Computed values

Rh9Zr2Sc (space group P4/mmm, #123) by DFT-r2SCAN => ωp 5.63 eV, √⟨v_F²⟩ 4.60 ×10⁵ m/s, interconnect figure of merit ρλ 7.78 ×10⁻¹⁶ Ω m², lowest free-carrier plasma energy 5.42 eV, largest principal value of ωp 5.73 eV, ρλ product along the best axis 7.42 ×10⁻¹⁶ Ω m²
Bi3PtO7 (space group C2221) by DFT-r2SCAN => ωp 1.71 eV, √⟨v_F²⟩ 2.30 ×10⁵ m/s, interconnect figure of merit ρλ 40.1 ×10⁻¹⁶ Ω m², lowest free-carrier plasma energy 1.19 eV, largest principal value of ωp 2.03 eV, ρλ product along the best axis 26.5 ×10⁻¹⁶ Ω m²
MoNb6Ti2 (space group P-1, #2) by DFT-r2SCAN => ωp 4.85 eV, √⟨v_F²⟩ 3.62 ×10⁵ m/s, interconnect figure of merit ρλ 8.54 ×10⁻¹⁶ Ω m², lowest free-carrier plasma energy 4.55 eV, largest principal value of ωp 5.10 eV, ρλ product along the best axis 7.79 ×10⁻¹⁶ Ω m²
AgLa2 (space group I4/mmm, #139) by DFT-r2SCAN => ωp 3.90 eV, √⟨v_F²⟩ 4.27 ×10⁵ m/s, interconnect figure of merit ρλ 15.3 ×10⁻¹⁶ Ω m², lowest free-carrier plasma energy 3.26 eV, largest principal value of ωp 4.18 eV, ρλ product along the best axis 13.1 ×10⁻¹⁶ Ω m²
BiHf5 (space group Cmmm, #65) by DFT-r2SCAN => ωp 2.82 eV, √⟨v_F²⟩ 2.40 ×10⁵ m/s, interconnect figure of merit ρλ 16.5 ×10⁻¹⁶ Ω m², lowest free-carrier plasma energy 2.50 eV, largest principal value of ωp 3.21 eV, ρλ product along the best axis 12.5 ×10⁻¹⁶ Ω m²
Ni12SiB5 (space group Immm, #71) by DFT-r2SCAN => ωp 2.78 eV, √⟨v_F²⟩ 2.31 ×10⁵ m/s, interconnect figure of merit ρλ 16.0 ×10⁻¹⁶ Ω m², lowest free-carrier plasma energy 2.57 eV, largest principal value of ωp 3.12 eV, ρλ product along the best axis 13.0 ×10⁻¹⁶ Ω m²
PtCa2P (space group Amm2, #38) by DFT-r2SCAN => ωp 2.77 eV, √⟨v_F²⟩ 3.40 ×10⁵ m/s, interconnect figure of merit ρλ 24.2 ×10⁻¹⁶ Ω m², lowest free-carrier plasma energy 2.25 eV, largest principal value of ωp 3.34 eV, ρλ product along the best axis 20.7 ×10⁻¹⁶ Ω m²
MgIrAsO6 (space group P-31c) by DFT-r2SCAN => ωp 0.71 eV, √⟨v_F²⟩ 1.60 ×10⁵ m/s, interconnect figure of merit ρλ 167 ×10⁻¹⁶ Ω m², lowest free-carrier plasma energy 0.07 eV, largest principal value of ωp 0.87 eV, ρλ product along the best axis 112 ×10⁻¹⁶ Ω m²
Nb3Ti3Ge4 (space group Amm2, #38) by DFT-r2SCAN => ωp 2.83 eV, √⟨v_F²⟩ 3.63 ×10⁵ m/s, interconnect figure of merit ρλ 24.6 ×10⁻¹⁶ Ω m², lowest free-carrier plasma energy 2.65 eV, largest principal value of ωp 3.00 eV, ρλ product along the best axis 20.9 ×10⁻¹⁶ Ω m²
CuHf3O (space group Cmcm, #63) by DFT-r2SCAN => ωp 3.50 eV, √⟨v_F²⟩ 3.11 ×10⁵ m/s, interconnect figure of merit ρλ 14.0 ×10⁻¹⁶ Ω m², lowest free-carrier plasma energy 2.55 eV, largest principal value of ωp 4.78 eV, ρλ product along the best axis 8.26 ×10⁻¹⁶ Ω m²
LaPt2Zn (space group R-3m) by DFT-r2SCAN => ωp 4.55 eV, √⟨v_F²⟩ 7.48 ×10⁵ m/s, interconnect figure of merit ρλ 18.8 ×10⁻¹⁶ Ω m², lowest free-carrier plasma energy 3.29 eV, largest principal value of ωp 5.06 eV, ρλ product along the best axis 15.7 ×10⁻¹⁶ Ω m²
Pd5P2 (space group C2/c) by DFT-r2SCAN => ωp 2.75 eV, √⟨v_F²⟩ 3.90 ×10⁵ m/s, interconnect figure of merit ρλ 27.0 ×10⁻¹⁶ Ω m², lowest free-carrier plasma energy 2.46 eV, largest principal value of ωp 2.89 eV, ρλ product along the best axis 24.6 ×10⁻¹⁶ Ω m²
Ga3Fe2 (space group P-3m1, #164) by DFT-r2SCAN => ωp 3.82 eV, √⟨v_F²⟩ 5.28 ×10⁵ m/s, interconnect figure of merit ρλ 18.2 ×10⁻¹⁶ Ω m², lowest free-carrier plasma energy 3.45 eV, largest principal value of ωp 3.99 eV, ρλ product along the best axis 16.3 ×10⁻¹⁶ Ω m²
AlCu2La6 (space group Immm, #71) by DFT-r2SCAN => ωp 1.91 eV, √⟨v_F²⟩ 1.83 ×10⁵ m/s, interconnect figure of merit ρλ 26.8 ×10⁻¹⁶ Ω m², lowest free-carrier plasma energy 1.83 eV, largest principal value of ωp 2.01 eV, ρλ product along the best axis 24.4 ×10⁻¹⁶ Ω m²
Pd5Sb2Te2 (space group C2/m, #12) by DFT-r2SCAN => ωp 3.48 eV, √⟨v_F²⟩ 4.92 ×10⁵ m/s, interconnect figure of merit ρλ 21.8 ×10⁻¹⁶ Ω m², lowest free-carrier plasma energy 2.93 eV, largest principal value of ωp 3.96 eV, ρλ product along the best axis 16.2 ×10⁻¹⁶ Ω m²
Sc2MgRh3 (space group P4/mmm) by DFT-r2SCAN => ωp 4.92 eV, √⟨v_F²⟩ 6.83 ×10⁵ m/s, interconnect figure of merit ρλ 15.5 ×10⁻¹⁶ Ω m², lowest free-carrier plasma energy 4.63 eV, largest principal value of ωp 5.46 eV, ρλ product along the best axis 13.0 ×10⁻¹⁶ Ω m²
Y8GeBi3Te4 (space group R-3m) by r2SCAN+rVV10 => ωp 3.87 eV, √⟨v_F²⟩ 6.99 ×10⁵ m/s, interconnect figure of merit ρλ 23.5 ×10⁻¹⁶ Ω m², lowest free-carrier plasma energy 3.86 eV, largest principal value of ωp 3.88 eV, ρλ product along the best axis 23.5 ×10⁻¹⁶ Ω m²
AlCu2Y (space group Fm-3m, #225) by DFT-r2SCAN => ωp 4.99 eV, √⟨v_F²⟩ 6.81 ×10⁵ m/s, interconnect figure of merit ρλ 13.9 ×10⁻¹⁶ Ω m²
AlFr2Te3O12 (space group R-3m, #166) by DFT-r2SCAN => ωp 0.82 eV, √⟨v_F²⟩ 1.05 ×10⁵ m/s, interconnect figure of merit ρλ 81.4 ×10⁻¹⁶ Ω m², lowest free-carrier plasma energy 0.64 eV, largest principal value of ωp 1.09 eV, ρλ product along the best axis 47.9 ×10⁻¹⁶ Ω m²
Mn2CoIr9 (space group P4/mmm) by DFT-r2SCAN => ωp 4.41 eV, √⟨v_F²⟩ 3.36 ×10⁵ m/s, interconnect figure of merit ρλ 9.74 ×10⁻¹⁶ Ω m², lowest free-carrier plasma energy 3.03 eV, largest principal value of ωp 4.95 eV, ρλ product along the best axis 7.79 ×10⁻¹⁶ Ω m²
TaNbNi (space group Ima2) by DFT-r2SCAN => ωp 3.80 eV, √⟨v_F²⟩ 2.93 ×10⁵ m/s, interconnect figure of merit ρλ 10.6 ×10⁻¹⁶ Ω m², lowest free-carrier plasma energy 3.48 eV, largest principal value of ωp 4.30 eV, ρλ product along the best axis 8.67 ×10⁻¹⁶ Ω m²
RuSc6Te2 (space group P-62m, #189) by DFT-r2SCAN => ωp 1.76 eV, √⟨v_F²⟩ 1.74 ×10⁵ m/s, interconnect figure of merit ρλ 30.5 ×10⁻¹⁶ Ω m², lowest free-carrier plasma energy 1.67 eV, largest principal value of ωp 1.93 eV, ρλ product along the best axis 24.8 ×10⁻¹⁶ Ω m²
TaPt2Cu (space group Pmmn) by DFT-r2SCAN => ωp 4.27 eV, √⟨v_F²⟩ 5.39 ×10⁵ m/s, interconnect figure of merit ρλ 15.2 ×10⁻¹⁶ Ω m², lowest free-carrier plasma energy 3.98 eV, largest principal value of ωp 4.61 eV, ρλ product along the best axis 12.9 ×10⁻¹⁶ Ω m²
SnPd2Ni2Si (space group P4mm, #99) by DFT-r2SCAN => ωp 3.34 eV, √⟨v_F²⟩ 5.79 ×10⁵ m/s, interconnect figure of merit ρλ 27.9 ×10⁻¹⁶ Ω m², lowest free-carrier plasma energy 3.22 eV, largest principal value of ωp 3.40 eV, ρλ product along the best axis 26.4 ×10⁻¹⁶ Ω m²